Calculated properties

[DD-PBE0 on HSE06 geometries] monoclinic hafnium oxide, S–Sn defect pair (S_O–Sn_Hf), charge +1, spin 1/2, on the O site with 3 Hf at a mean 2.08 Å, about C1 symmetry, nucleus: Hf with 6 O at 2.06 to 2.18 Å and 1 S at 2.48 Å, 2.48 Å from the atom with the most spin (remark: this charge is never the stable one; the isotropic part lacks core polarization): A_iso(¹⁷⁷Hf) = -9.94 MHz, dipolar ¹⁷⁷Hf hyperfine coupling constant T (A∥ = a_iso + 2T) = -0.62 MHz